{"compound": "rhombohedral MoYSbO7", "space_group": "R-3, no. 148", "method": "r2SCAN+rVV10", "magnetic moment [μB per atom]": 0.00}
{"compound": "tetragonal RhRu3", "space_group": "I4/mmm, no. 139", "method": "r²SCAN", "magnetic moment [μB per atom]": 0.00}
{"compound": "hexagonal Co5Si3 (0001)", "space_group": "P6_3/mcm, no. 193", "method": "r²SCAN", "work function [eV]": 4.32}
{"compound": "rhombohedral SnAlPtIrZr2Li2 (01-15)", "space_group": "R3m, no. 160", "method": "r²SCAN", "remark": "may be polar", "surface energy [J/m²]": 1.67}
{"compound": "hexagonal ZnMn3Nb3Si2 (11-22)", "space_group": "P-62c, no. 190", "method": "r²SCAN", "surface energy [J/m²]": 2.20}
{"compound": "cubic SnIrMnU", "space_group": "F-43m, no. 216", "system": "no spin", "method": "r²SCAN", "density [g/cm³]": 14.21, "cohesive energy [eV/atom]": 4.70, "states at Fermi level [per eV per atom]": 1.343}
{"compound": "orthorhombic Fe3ZrSc2Ge3", "space_group": "Pnma, no. 62", "method": "r²SCAN", "remark": "the magnetic order is undecided", "magnetic moment [μB per atom]": 0.80}
{"compound": "orthorhombic BiAuCs2 (001)", "space_group": "Cmme, no. 67", "method": "r²SCAN", "surface energy [J/m²]": 0.11}
{"compound": "monoclinic MoTi3N5", "space_group": "P2_1/m, no. 11", "method": "r²SCAN", "density [g/cm³]": 5.78, "cohesive energy [eV/atom]": 6.20, "states at Fermi level [per eV per atom]": 0.22}
{"compound": "Mn3In3F11", "space_group": "P1", "method": "r2SCAN+U", "volume [Å³ per atom]": 14.9}
{"compound": "monoclinic PdTa2Se6", "space_group": "C2/m, no. 12", "method": "rev-vdW-DF2", "formation energy [eV per atom]": -0.68}
{"compound": "triclinic BiGeSe4", "space_group": "P-1, no. 2", "method": "r2SCAN+rVV10", "calculated band gap [eV]": 0.98}